Computed values

Q: What does r²SCAN give for a (100)-oriented TiCo5 surface (Cmmm, orthorhombic) (7.0 Å film) (remark: doubtful)?
A: The work function is 4.2 eV.

Q: What does LDA give for a (10-11)-oriented Fe2Co3 surface (R-3m, rhombohedral) (6.4 Å film) (remark: not the ground state)?
A: The work function is 4.5 eV.

Task: estimate the HSE06 result for a (110)-oriented HfMnIr2 surface (Fm-3m, cubic) (8.9 Å film).
Answer: work function 4.4 eV

Task: estimate the v2-sregTM result for the (100) surface of CaRuBN (P4/nmm) (5.4 Å film).
Answer: work function 3.9 eV

Q: What does HSE06 give for the (110) surface of ZrRh5In4 (P4/mmm) (9.2 Å film)?
A: The work function is 4.6 eV.

Q: What does r²SCAN give for a (100)-oriented TaIr5 surface (Cmmm, orthorhombic) (3.9 Å film)?
A: The work function is 5.1 eV.

Task: estimate the r²SCAN result for a (010)-oriented Al2AsSb surface (R-3m, rhombohedral) (9.5 Å film).
Answer: work function 4.4 eV

Task: estimate the r2SCAN+rVV10 result for a (100)-oriented LaNi2Si2 surface (P4/nmm, tetragonal) (6.1 Å film).
Answer: work function 3.7 eV

Task: estimate the r2SCAN+SOC result for a (11-20)-oriented Pd2AsTe surface (P-6m2, hexagonal) (4.0 Å film).
Answer: work function 4.7 eV

Task: estimate the MS-PBEl result for a sheet of TaSiTe (P4/nmm) (3 layers).
Answer: work function 4.2 eV

Task: estimate the PBEsol result for a (010)-oriented VCr2 surface (Cmcm, orthorhombic) (6.1 Å film).
Answer: work function 5.0 eV

Q: What does r2SCAN-L give for a (001) film of ScGe (about 10 Å thick)?
A: The work function is 2.8 eV.

Task: estimate the HSE06 result for a (010)-oriented Fe2Hf3Si4 surface (C2/m, monoclinic) (5.8 Å film).
Answer: work function 4.4 eV

Task: estimate the r²SCAN result for the (100) surface of MgLaPt (P4/nmm) (8.4 Å film).
Answer: work function 3.1 eV

Task: estimate the PBEsol result for a (010)-oriented VNiGe surface (P2_1/m, monoclinic) (10.1 Å film).
Answer: work function 4.7 eV

Task: estimate the HSE06 result for a (110)-oriented V3Ag2 surface (I4/mmm, tetragonal) (8.5 Å film).
Answer: work function 4.2 eV

Task: estimate the r2SCAN+SOC result for a (100)-oriented ZrNb2N surface (P4/nmm, tetragonal) (6.6 Å film).
Answer: work function 3.5 eV

Task: estimate the r²SCAN result for the (110) surface of Hf3TaNi2 (Fmm2) (6.6 Å film).
Answer: work function 3.9 eV

Q: What does r2SCAN+SOC give for a (110)-oriented HfAuIn surface (I4/mmm, tetragonal) (9.5 Å film)?
A: The work function is 4.4 eV.

Task: estimate the HSE06 result for a (11-20)-oriented GdPtP surface (P-6m2, hexagonal) (8.2 Å film).
Answer: work function 3.8 eV

Q: What does PBEsol give for a (11-20)-oriented Au2GeSb surface (R-3m, rhombohedral) (4.0 Å film) (remark: doubtful)?
A: The work function is 4.4 eV.

Q: What does PBEsol give for the (100) surface of Ta6WC7 (C2/m) (9.8 Å film)?
A: The work function is 3.9 eV.

Q: What does HSE06 give for a film, in (10-10) orientation, of Ti4Ir3 (about 13 Å thick, with Hf for the outermost Ti)?
A: The work function is 3.4 eV.

Q: What does r²SCAN give for a (001)-oriented CaRhSn2 surface (Cmcm, orthorhombic) (7.5 Å film)?
A: The work function is 4.0 eV.

Q: What does r²SCAN give for a (110)-oriented Ca5RhPd4 surface (P4/mmm, tetragonal) (7.4 Å film)?
A: The work function is 3.3 eV.

Task: estimate the HSE06 result for the (100) surface of Ag2CuSnSe4 (I-42m) (5.7 Å film).
Answer: work function 5.4 eV

Task: estimate the HSE06 result for the (100) surface of BaCu2Si (Pmmn) (12.5 Å film).
Answer: work function 2.8 eV

Task: estimate the PBEsol result for a (001)-oriented ScHfNi surface (Pnma, orthorhombic) (7.6 Å film).
Answer: work function 3.1 eV

Q: What does optB88-vdW give for the (110) surface of Pd5Ag (P4/mmm) (11.7 Å film)?
A: The work function is 5.2 eV.

Task: estimate the PBEsol result for a (001)-oriented CoGa2 surface (Cmcm, orthorhombic) (22.4 Å film).
Answer: work function 4.3 eV

Task: estimate the HSEsol result for a (110)-oriented MnCoGa surface (I4mm, tetragonal) (6.3 Å film) (remark: doubtful).
Answer: work function 4.5 eV

Q: What does HSE06 give for a (001)-oriented NiCu8 surface (I4/mmm, tetragonal) (7.1 Å film)?
A: The work function is 4.4 eV.